DFT results

With r²SCAN, we obtain for WTiSeTe3 in P3m1 (at p = 2 GPa) a computed electronic band gap of 0.00 eV.